compound & symmetry & system & functional & remark & result \\
\hline
wurtzite ZnO with Li on 16.7% of the cation sites and B on 16.7% of the cation sites & - & stress-free, one quasi-random Zn32Li8B8O48 cell, lowest unconstrained path found for polarization reversal in 48 formula units & r²SCAN+rVV10 & not checked against measurements & switching barrier 67.2 meV per formula unit \\
reaction CoO(iPr-amd)* → CoO* + iPr-amd* on Co(0001) & - & iPr-amd: N,N'-diisopropylacetamidinate & rev-vdW-DF2 & - & Co-N distance in the transition state (breaking bond) 2.86 Å; magnitude of the transition state's imaginary frequency (rigid slab) 52 cm-1; net Bader charge on the adsorbate in the transition state -1.09 e; zero-point correction to the forward barrier -0.04 eV \\
ZB GaAs & - & B at the As position, charge -2, atom: B with 4 Ga at 2.08 Å, part of the defect & r²SCAN ΔSCF & such values missed their lab check, which had only other elements; one k-point can split like atoms by about 0.3 eV & core-level B 1s binding-energy shift (relative to B on Ga's site at charge 0) -3.26 eV; initial-state part of the B 1s shift (relative to B on Ga's site at charge 0) -3.14 eV; final-state (screening) part of the B 1s shift (relative to B on Ga's site at charge 0) -0.12 eV \\
a vacancy of Se in free-standing monolayer WSSe (Janus 2H) & - & - & HSE06 & such sites, shapes and spins missed their lab check & net spin moment (charge 0) 0.0 μB; net spin moment (charge -1) 1 μB \\
the gas-phase dissociative electron attachment e⁻ + ReOF2 → ReF2⁻ + O & - & - & B2GP-PLYP-D3(BJ)//ωB97X-D3(BJ) & not checked against measurements & thermochemical threshold energy at 0 K 5.06 eV \\
layered hexagonal (held flat) AlN with Gd on 25% of the cation sites & - & stress-free, one quasi-random Al36Gd12N48 cell & HSE06 on r²SCAN+rVV10 geometries & not checked against measurements; 4f levels left out & highest filled level relative to the wurtzite phase's (aligned at the anions) 1.02 eV; lowest empty level relative to the wurtzite phase's (aligned at the anions) -0.47 eV \\
wurtzite AlN & #186 & pair made of B at the Al position and the H interstitial, most stable geometry for each charge state & r²SCAN & not checked against measurements & lowest principal value of the elastic dipole (positive if it expands the crystal) (charge +1, Fermi level at the valence band top) -12.4 eV; middle principal value of the elastic dipole (positive if it expands the crystal) (charge +1, Fermi level at the valence band top) -6.0 eV; highest principal value of the elastic dipole (positive if it expands the crystal) (charge +1, Fermi level at the valence band top) 5.9 eV \\
Cl at the Mo(110)/Si-terminated 3C-SiC(111) coincidence interface & - & areal solute density 1/0.84 nm⁻², commensurate 6:5 surface cells, θ = 19.5°, ε(SiC) = 2.3%, 0.2% & r²SCAN & not checked against measurements; an idealized interface, with no sites tried inside the SiC & free-surface segregation energy from a substitutional site in bulk Mo (negative if bound) (solute on the Mo fracture surface) -6.53 eV \\
am-Ga$_2$O$_3$ & - & O atom (neighbours Ga at 1.92 Å (which has 5 O), Ga at 1.96 Å (3 O), Ga at 2.03 Å (5 O), Ga at 2.10 Å (5 O); 3.53 Å from the defect) at an O vacancy (charge 0; the missing O was bonded to 3 Ga; nearest metals Ga at 1.2 Å, Ga at 1.9 Å, Ga at 2.5 Å, Ga at 3.3 Å and Ga at 3.4 Å), convolved with a 1 eV broadening function, energies calibrated on the observed peak of ZnO & LAK with a full core hole on r²SCAN geometries & such values missed their lab check; a learned potential made the glass; includes a lasting rearrangement of the glass & onset of the O K-edge absorption (where the cross-section reaches 0.25 Mb) 532.73 eV; centroid of the O K-edge absorption (over 528 to 548 eV) 539.22 eV; peak energy of the O K-edge absorption (1st of 6 peaks) 534.1 eV; peak energy of the O K-edge absorption (2nd of 6 peaks) 537.2 eV; peak energy of the O K-edge absorption (3rd of 6 peaks) 539.4 eV; peak energy of the O K-edge absorption (4th of 6 peaks) 541.6 eV \\
a-In-Zn-O (cation ratio In:Zn = 1:2) & - & O atom (bonded to 2 In and 2 Zn at 2.11 to 2.19 Å), quenched sample no. 2, free of defects & r²SCAN with semicore states & such values missed their lab check; a learned potential made the glass & quadrupole coupling C_Q of ¹⁷O -3.54 MHz \\
gaseous AsH(OtBu) & - & name: (tert-butoxo)hydridoarsenic & ωB97M-V//ωB97X-D3(BJ) & not checked against measurements & adiabatic electron affinity 1.02 eV \\
reaction MoH2Cp2* → MoHCp2* + H* on Mo(110) precovered with 1.1 (Cp) per nm² & - & 1.75 nm² surface supercell & harmonic transition-state theory on r²SCAN+rVV10//rev-vdW-DF2 & the same calculation in rev-vdW-DF2 missed its lab check on clean surfaces' barriers; it may split as it lands; the barrier may be far too high, as the path may not begin at the reactant's lowest pose; only an estimate, as no saddle converged; may be too fast, as any rise to the separated fragments isn't counted & log10 of the forward rate constant in s⁻¹ (200 °C) 9.4; log10 of the forward rate constant in s⁻¹ (300 °C) 10.2; log10 of the forward rate constant in s⁻¹ (400 °C) 10.8 \\
gaseous Ti(NH3) & - & name: amminetitanium & ωB97M-V//ωB97X-D3(BJ) & - & Ti 4s share of the orbital emptied by vertical ionization 86 %; Ti 3d share of the orbital emptied by vertical ionization 6 %; root-mean-square radius of the orbital emptied by vertical ionization 2.3 Å \\
the Σ5 (210)[001] symmetric tilt grain boundary in rock-salt HfN & - & - & LAK + Landauer transport & the same calculation in r2SCAN missed its lab check on pure metals' clean boundaries & specific resistance 1.13 fΩ m²; mean electron reflection probability 55.9 %; Landauer conductance per area 0.4935 ×10¹⁵ S/m² \\
gaseous La(SiH3)3 & - & name: tris(silyl)lanthanum & ωB97M-V without VV10//ωB97X-D3(BJ) & - & dipole moment 2.42 D \\
amorphous indium gallium zinc oxide with an atomic ratio of In:Ga:Zn = 1:1:2 & - & O atom (bonded to 1 In, 1 Ga and 1 Zn; 2.75 Å from the defect) at an O vacancy holding two H (charge +2; as one H on metal and a hydroxyl; the missing O was bonded to 1 In, 1 Ga and 2 Zn; nearest metals In at 2.0 Å, Zn at 2.2 Å, Zn at 2.4 Å, Ga at 2.6 Å and Zn at 3.5 Å) & r²SCAN & such values missed their lab check; a learned potential made the glass; includes a lasting rearrangement of the glass; the sign means little, as η is near 1 & quadrupole coupling C_Q of ¹⁷O 3.35 MHz; field-gradient asymmetry η 0.99 \\
electron-impact ion-pair formation from gas-phase GaH$_2$(PH$_3$) giving GaH(PH$_3$)⁺ and H⁻ & - & - & r²SCAN-D4//ωB97X-D3(BJ) & not checked against measurements & thermochemical threshold energy at 0 K 8.63 eV \\
bixbyite In$_2$O$_3$ & - & P at the O position, N↑ − N↓ equivalent to 1 μB at q = +2 and 0 μB at q = +1 & HSE06 & it has rearranged away from the named sites; one charge is never the lowest (negative U); the host also self-traps holes; such barriers missed their lab check, and real ones can be far lower & classical capture barrier from the configuration-coordinate curves (hole capture at charge +1) 0.22 eV; Marcus capture barrier (hole capture at charge +1) 0.15 eV \\
an isolated pair of neutral H and Ta atoms & - & lowest electronic state found, spin-unrestricted & scalar-relativistic MP2 & unlike r2SCAN's & net number of unpaired spins (0.35 Å apart) 4; net number of unpaired spins (0.4 Å apart) 4; net number of unpaired spins (0.9 Å apart) 2; net number of unpaired spins (1 Å apart) 2; net number of unpaired spins (1.1 Å apart) 2; net number of unpaired spins (1.2 Å apart) 2 \\
gas-phase dissociation Mo(NtBu)2(OH)2⁺ → Mo(NtBu)2(OH) + OH⁺ & - & - & ωB97M-V//ωB97X-D3(BJ) & not checked against measurements & dissociation energy at 0 K 9.63 eV \\
silicon adatom on a (010)-oriented, Si-terminated surface of CrB-structure ZrSi & - & bulk-truncated surface, most stable termination & PBEsol & the same calculation in r2SCAN missed its lab check on pure metals' adatoms & migration barrier (along [001]) 0.94 eV; activation energy of diffusion, formation plus migration (along [001], stoichiometric crystal at 300 °C) 1.54 eV; migration barrier (across [001]) 0.94 eV; activation energy of diffusion, formation plus migration (across [001], stoichiometric crystal at 300 °C) 1.54 eV \\
amorphous InGaZnO4 with 6.9 OH per nm² & - & surface Ga atom (bonded to 4 O; 4.7 Å below the adsorbate-free surface's top heavy atom) beside intact adsorbed TaCl5, coverage 0.86 per nm² & r²SCAN ΔSCF on r²SCAN+rVV10 geometries & its lab check passed, but had no case like this; one small patch, and a learned potential made the glass; the surface is metastable, as it has a lower form; at best metastable, as a reacted form is lower; a bond of the surface opens & core-level Ga 2p3/2 binding-energy shift (relative to the substrate's own line) -0.15 eV; initial-state part of the Ga 2p3/2 shift (relative to the substrate's own line) -0.24 eV; final-state (screening) part of the Ga 2p3/2 shift (relative to the substrate's own line) 0.09 eV \\
disordered RuO$_2$ layer on Ru(0001), with 3.8 OH per nm² (a model of ruthenium's native oxide) & - & reaction OH* + Hacac → acac* + H2O (Hacac = acetylacetone (enol)), supercell area 1.57 nm², p$_{gas}$ = 10 Pa & transition-state theory on optB88-vdW//r²SCAN+rVV10 & r2SCAN+rVV10 missed its lab check on sticking probabilities; an unconfirmed saddle; its electronic state is in doubt; one patch of a glass that a learned potential made; with estimated vibrations & Arrhenius activation energy of the reaction from the adsorbed state (250 °C) 0.68 eV; log10 of the rate constant of the reaction from the adsorbed state in s⁻¹ (250 °C) 6.4; log10 of the reverse rate constant in s⁻¹ (250 °C) 13.0; log10 of the reaction probability per collision (250 °C) -1.9 \\
hydrogenated amorphous carbon (a-C:H) with 36% H (modelled as C96H54) & - & one HCl molecule, at one cell's bottleneck, centred 1.69 Å from the nearest atom of the undisturbed glass, closest contact H to H 2.07 Å & transition-state theory on r²SCAN+rVV10 & not checked against measurements; the glass is a bond-switching model; may hold only below about 10^4 Pa; for the intact gas, which may also react with the glass; uncertain by an order of magnitude or more; a real film may be far more permeable & log10 of the permeability in mol/(m s Pa) (that cell's, dilute gas, 25 °C) -47.5 \\
an O vacancy in amorphous In-Ga oxide (In:Ga = 1:2) & - & 180-atom sample no. 4, Fermi level at the conduction band minimum, against ½O2 & r²SCAN & a learned potential made the glass; not checked against measurements; corrected for the glass's own relaxation & formation energy at the most stable site (charge +2) 2.15 eV \\
SiCl$_2$F(a) → SiClF(a) + Cl(a) on the Si-terminated (111) face of CoSi$_2$ & - & - & harmonic transition-state theory on r²SCAN+rVV10//rev-vdW-DF2 & the same calculation in rev-vdW-DF2 missed its lab check on barriers & log10 of the forward rate constant in s⁻¹ (200 °C) 9.6; log10 of the forward rate constant in s⁻¹ (300 °C) 10.1; log10 of the forward rate constant in s⁻¹ (400 °C) 10.5; log10 of the backward rate constant in s⁻¹ (300 °C, per site at unit coverages) 10.2 \\
sliding parallel H-MoTe$_2$ bilayer (initial stacking AbA BcB, final stacking AbA CaC) & - & stacking listed bottom to top, anions in uppercase & r²SCAN+rVV10 & not checked against measurements & 2D elastic constant C11 of one layer 90.9 N/m; 2D elastic constant C12 of one layer 20.8 N/m \\
diamond cubic Si & #227 & pair made of Ga at a substitutional site and Zn at a substitutional site, most stable geometry for each charge state & HSE06 & - & change in formation energy at a hydrostatic volume change of -1.5% (charge -1, Fermi level at the valence band top) 74 meV; change in formation energy at a hydrostatic volume change of +1.5% (charge -1, Fermi level at the valence band top) -79 meV; change in formation energy at -2% biaxial strain in the (001) plane in the most favourable orientation (charge -1, Fermi level at the valence band top) -35 meV; change in formation energy at +2% biaxial strain in the (001) plane in the most favourable orientation (charge -1, Fermi level at the valence band top) -343 meV; change in formation energy at -1% strain under uniaxial stress along [110] in the most favourable orientation (charge -1, Fermi level at the valence band top) -102 meV; change in formation energy at +1% strain under uniaxial stress along [110] in the most favourable orientation (charge -1, Fermi level at the valence band top) -113 meV \\
a-SiO$_2$ with 4.1 Si-CH$_3$ groups/nm² & - & etch step (*O)2Si(CH3)2 + H2O(g) → (*O)2Si(CH3)(OH) + CH4(g) (H2O replacing CH3), at the Si atom initially bonded to two O (1.64, 1.65 Å) and two C (1.84, 1.85 Å), 1.85 Å bond cleaved, 1.45 nm² surface cell & RPBE//r²SCAN+rVV10 & not checked against measurements; may include the release of crowding strain; one patch of a glass that a learned potential made; one site of one small amorphous model & reaction energy (from the separated reactants to the separated products) -1.20 eV; reaction energy (from the separated reactants to the adsorbed products, before desorption) -1.01 eV \\
freestanding Hf$_{0.5}$Zr$_{0.5}$O$_2$ membrane with ($\bar{1}$11) faces and 8 cation layers, derived from the monoclinic P21/c polymorph & - & Hf/Zr alternating plane by plane, lateral cell relaxed, areas of the unrelaxed cut, unpassivated & r²SCAN+rVV10 & not checked against measurements & mean bond length in cation layer 1 (counted from the face with the higher vacuum level) 2.111 Å; mean bond length in cation layer 2 (counted from the face with the higher vacuum level) 2.130 Å; mean bond length in cation layer 3 (counted from the face with the higher vacuum level) 2.130 Å; mean bond length in cation layer 4 (counted from the face with the higher vacuum level) 2.131 Å; mean bond length in cation layer 5 (counted from the face with the higher vacuum level) 2.131 Å; mean bond length in cation layer 6 (counted from the face with the higher vacuum level) 2.130 Å \\
an extra Zn atom in amorphous SiO2 & - & charge 0, mean over cells & DD-PBE0 on r²SCAN geometries & not checked against measurements; a learned potential made the glass & barrier to migrate 10 Å from its lowest site 1.23 eV \\
bare amorphous Al2O3 & - & reaction MoO2Cl2 → MoO2Cl* + Cl* at a full inhibitor layer of (dimethylamino)trimethylsilane (bound by SiMe3(NMe2) → SiC4H12N* + CH3*; 0.9 per nm²), 1.11 nm² cell, gas at 10 Pa & transition-state theory on rev-vdW-DF2//r²SCAN+rVV10 & not checked against measurements; one patch of a glass that a learned potential made; with estimated vibrations & Arrhenius activation energy of the reaction from the adsorbed state (400 °C) 1.29 eV; log10 of the rate constant of the reaction from the adsorbed state in s⁻¹ (400 °C) 3.5; log10 of the reverse rate constant in s⁻¹ (400 °C) 7.6; log10 of the forward rate per site in s⁻¹, ignoring the reverse reaction (400 °C) -0.3 \\